First-principles data

When rhombohedral K4ZnCSe [R3m] (-3% biaxial strain in the (0001) plane) is calculated with DFT-LDA, the cell volume per atom is 27.1 Å³/atom.